DFT results

| crystal | case | theory | remark | mean length of the Si atom's bonds to the host (in an adatom's place) [Å] | mean length of the Si atom's bonds to the host (in the top atomic layer (a site that bears an adatom)) [Å] | ⟨d(Si–host)⟩, top layer, threefold site [Å] | average bond length between Si in the third atomic layer and its host neighbors [Å] | average Si–host bond length in the fifth layer [Å] |
|---|---|---|---|---|---|---|---|---|
| clean In-adatom InN(0001)-(2×2) surface | neutral Si atom on In's site, cell cross-section 1.30 nm² parallel to the surface | r2SCAN+rVV10 | the polar slab has an unscreened field | 2.49 | 1.99 | 1.71 | 1.80 | 1.80 |